Compound & Symmetry & Functional & Remark & Result \\
\hline
C$_{11}$H$_{20}$N$_{2}$O$_{2}$ & Pc & r2SCAN+rVV10 & - & hole effective mass m$_{h}$* at 3° from [001] 5.4 m0; m* of holes at 3° from the normal to (100) 22 m0; m$_{h}$* along b 30 m0 \\
Sr$_{2}$In$_{3}$Bi$_{2}$ & C2/m & r2SCAN+rVV10 & - & color coordinate L* 79; CIE a* 2; CIELAB b* (+ yellow, − blue) -1; CIE 1976 a,b chroma 2 \\
ScMnPdPt & Pmmm & r2SCAN meta-GGA & - & DOS at the Fermi level (SOC included) 0.48 per eV per atom \\
Y$_{2}$ScAg & P4mm & r2SCAN meta-GGA & - & ρλ along the worst axis 50.3 ×10⁻¹⁶ Ω m² \\
Rb$_{3}$Ce$_{2}$ThTe$_{6}$ & C2/m & r2SCAN+rVV10 & - & DOS at the Fermi level (SOC included) 0.79 per eV per atom \\
SrPtSn$_{2}$Ge & I4mm & r2SCAN meta-GGA & - & ρλ along the worst axis 27.7 ×10⁻¹⁶ Ω m² \\
ABW-type CsCoPO$_{4}$ & P2$_{1}$/c & r2SCAN+U & - & formation energy -2.27 eV/atom \\
Ba$_{2}$Pd$_{4}$InGe$_{3}$ & P$\bar{4}$m2 & r2SCAN meta-GGA & - & volume per atom 21.8 Å3/atom \\
K$_{3}$YSc$_{2}$Se$_{6}$ & C2/m & r2SCAN+rVV10 shifted to the HSE06 gap & - & n(589 nm, E ⊥ ab) 2.38; index of refraction along b at a wavelength of 589 nm 2.61; a-axis refractive index at 589 nm 2.61 \\
Y$_{2}$AgAl$_{8}$ & P4/mmm & r2SCAN meta-GGA & - & Im ε$_{inter}$ at ħω = 3 eV 21; Im ε$_{inter}$ at ħω = 5 eV 7.3 \\
K$_{5}$LiGe$_{2}$O$_{7}$ & P2$_{1}$/c & r2SCAN meta-GGA & - & energy above the convex hull 0.0 meV/atom; cohesive energy E$_{c}$ 4.17 eV/atom; volumetric mass density 3.11 g/cm^3 \\
RaAl(BO$_{3}$)F$_{2}$ & P6$_{3}$/m & r2SCAN + spin-orbit coupling & - & VB spin splitting 0.00 meV; linear-in-k valence-band spin-splitting parameter 0.00 eV Å; conduction-band spin splitting Δ$_{c}$ 0.00 meV; conduction-band spin-splitting constant α 0.00 eV Å \\
C4H14N2O7S2Zn & P-1 & r2SCAN+rVV10 & - & N 2p PDOS per atom integrated over occupied states 3.4; band center ε_2p − E$_{VBM}$ of occupied N states -7.66 eV; H 1s PDOS per atom integrated over occupied states 0.5; band center ε_1s − E$_{VBM}$ of occupied H states -6.57 eV; Zn 3d PDOS per atom integrated over occupied states 9.9; band center ε_3d − E$_{VBM}$ of occupied Zn states -4.84 eV \\
Cs2KErF6 & I4/m, no. 87 & r2SCAN meta-GGA & - & m$_{e}$* (∥ ab) 0.47 m0; electron effective mass along c 0.50 m0 \\
Y4SiSe3 & I4/mmm & r2SCAN meta-GGA & metallic, and in good metals electrons carry most of the heat & bulk/shear modulus ratio 1.55; longitudinal wave velocity 5.26 km s⁻¹; shear sound velocity 3.09 km s⁻¹; Debye velocity 3.43 km s⁻¹; Θ$_{D}$ 353 K; amorphous limit of the lattice thermal conductivity 0.76 W/(m K) \\
CrCo$_{7}$ & P$\bar{6}$m2 & r2SCAN meta-GGA & - & magnetic moment per atom 1.01 μB per atom \\